CoFe2 in Cmcm, #63 was studied in r2SCAN, where its total magnetic moment per atom equals 2.46 μ_B/atom.
HgTe2Zn in P-4m2, #115 was studied in r2SCAN, where its shear modulus μ equals 18 GPa and its tensile modulus equals 48 GPa.
F12Pd4Rb3 in Im-3m, #229 was studied in r2SCAN+rVV10, where its total magnetic moment per atom equals 0.00 μ_B/atom.
Within r2SCAN, the (110) facet of InPd2Sr2 in C2/c, #15 is found to have a workfunction of 2.26 eV.
Within r2SCAN, Co2Ga9Y3 in Immm, #71 is found to have a maximum magnetic moment on an individual atom of 1.19 μB, a μ_0M_s of 0.00 T, a magnitude of the spin polarisation P at the Fermi energy of 0.00 % and an energetic preference for ferromagnetism over the lowest-lying alternative ordering of -39 meV per magnetic atom.
Within G₀W₀@r2SCAN (with r2SCAN's spin-orbit coupling added), In2O6SnZn in Ibca, #73 is found to have a computed smallest direct gap from G0W0 with spin-orbit coupling of 2.98 eV and a computed G₀W₀+SOC gap difference Eg(direct) − Eg(fundamental) of 0.00 eV.
hexagonal zinc monosulfide was studied in DD-r2SCANH with spin-orbit coupling, where its difference between the lowest direct and fundamental band gaps (E_dir − Eg) in DD-r2SCANH equals 0.00 eV.
N3Sc2Zr in Immm, #71 was studied in r2SCAN, where its particle elongation (Gibbs–Wulff construction) equals 1.01, its flatness of the Wulff polyhedron equals 1, its average surface energy γ_avg of the Wulff particle equals 1.476 J m-2, its energy of formation of a 5 nm nanocrystal equals -1.986 eV per atom and its Wadell sphericity of the Wulff polyhedron equals 0.81.
Ba2Ta15O32 in R-3 was studied in r2SCAN, where its mass per unit volume equals 9.30 g/cm³, its formation energy with respect to competing phases equals -17 meV atom⁻¹, its crystal binding energy relative to isolated atoms equals 7.39 eV per atom and its density of states at the Fermi energy equals 0.20 per eV per atom.
AgBaFTe in P4/nmm, #129 was studied in r2SCAN+rVV10, where its formation energy per atom equals -2.21 eV per atom.
In12V(PF6)11F6 in P-3m1 was studied in r2SCAN, where its atomic volume equals 15.0 Å3/atom.
CdCl4Li2 in Imma, #74 was studied in r2SCAN+rVV10, where its atomic volume equals 21.1 Å3/atom.